Calculated properties

Within PBEsol, chlorine atoms randomly occupying carbon lattice sites in tungsten monocarbide (WC) in P-6m2, hexagonal (2.9 per 100 lattice sites, or 6% of the C sites) is found to have a typical Cl–Cl nearest-neighbor distance of 5.25 angstrom, a typical interatomic distance from chlorine to the closest carbon atom of 2.83 angstrom, a typical interatomic distance from chlorine to the closest tungsten atom of 2.30 angstrom, a typical C–C nearest-neighbor distance of 2.84 angstrom, a typical interatomic distance from carbon to the closest tungsten atom of 2.16 angstrom and a typical W–W nearest-neighbor distance of 2.80 angstrom. Within PBEsol, chlorine atoms randomly occupying nitrogen lattice sites in dimolybdenum nitride (Mo2N) in I4_1/amd, tetragonal (12.0 per 100 lattice sites, or 36% of the N sites) (remark: the perfect host distorts too; even the perfect host changes shape in PBEsol, so it may not keep this structure; the lattice partly rebuilt itself on relaxing; a cell changed shape, which a film might not allow; not fully relaxed) is found to have a typical Cl–Cl nearest-neighbor distance of 2.76 angstrom, a typical interatomic distance from chlorine to the closest nitrogen atom of 2.79 angstrom, a typical interatomic distance from chlorine to the closest molybdenum atom of 2.36 angstrom, a typical N–N nearest-neighbor distance of 2.87 angstrom, a typical interatomic distance from nitrogen to the closest molybdenum atom of 2.05 angstrom and a typical Mo–Mo nearest-neighbor distance of 2.63 angstrom. Within PBEsol, chlorine atoms randomly occupying carbon lattice sites in titanium(IV) carbide (TiC) in Fm-3m, cubic (2.9 per 100 lattice sites, or 6% of the C sites) is found to have a typical Cl–Cl nearest-neighbor distance of 4.65 angstrom, a typical interatomic distance from chlorine to the closest carbon atom of 3.03 angstrom, a typical interatomic distance from chlorine to the closest titanium atom of 2.34 angstrom, a typical C–C nearest-neighbor distance of 3.04 angstrom, a typical interatomic distance from carbon to the closest titanium atom of 2.14 angstrom and a typical Ti–Ti nearest-neighbor distance of 2.94 angstrom. Randomly placed Cl atoms on Ru sites in RuAl in Pm-3m (6.1 per 100 lattice sites, or 12% of the Ru sites) was studied in PBEsol (remark: many defects may have changed form on relaxing), where its typical Cl–Cl nearest-neighbor distance equals 3.05 angstrom, its typical interatomic distance from chlorine to the closest ruthenium atom equals 2.50 angstrom, its typical interatomic distance from chlorine to the closest aluminum atom equals 2.36 angstrom, its typical Ru–Ru nearest-neighbor distance equals 2.94 angstrom, its typical interatomic distance from ruthenium to the closest aluminum atom equals 2.50 angstrom and its typical Al–Al nearest-neighbor distance equals 2.82 angstrom. Chlorine atoms randomly occupying nitrogen lattice sites in zirconium(III) nitride (ZrN) in Fm-3m, cubic (5.8 per 100 lattice sites, or 12% of the N sites) was studied in PBEsol, where its typical Cl–Cl nearest-neighbor distance equals 3.10 angstrom, its typical interatomic distance from chlorine to the closest nitrogen atom equals 3.17 angstrom, its typical interatomic distance from chlorine to the closest zirconium atom equals 2.46 angstrom, its typical N–N nearest-neighbor distance equals 3.20 angstrom, its typical interatomic distance from nitrogen to the closest zirconium atom equals 2.21 angstrom and its typical Zr–Zr nearest-neighbor distance equals 3.08 angstrom. Within PBEsol, chlorine atoms randomly occupying carbon lattice sites in tantalum(IV) carbide (TaC) in Fm-3m, cubic (5.8 per 100 lattice sites, or 12% of the C sites) is found to have a typical Cl–Cl nearest-neighbor distance of 2.96 angstrom, a typical interatomic distance from chlorine to the closest carbon atom of 3.05 angstrom, a typical interatomic distance from chlorine to the closest tantalum atom of 2.43 angstrom, a typical C–C nearest-neighbor distance of 3.11 angstrom, a typical interatomic distance from carbon to the closest tantalum atom of 2.12 angstrom and a typical Ta–Ta nearest-neighbor distance of 2.96 angstrom.